Compound, Space group, Case, Functional, Remark, Result
ordered GaTe₀.₅S₀.₅, #164, -, LDA, -, hole effective mass mh* harmonically averaged over directions 0.223 m₀
LuTeH, P-6m2, -, r²SCAN, -, mean atomic volume 18.4 Å^3/atom
LaNiCu2, P-1, "(001) surface, 12.0 Å film", GAM, -, calculated bandgap energy 0.00 eV
TaNb12Sb3, Pmmm, -, HSE, "doubtful: the average over energy may be far from the value at the Fermi level itself, and can even change the other way", density of states N(E) averaged over approximately EF ± 0.4 eV 0.537 states/eV per atom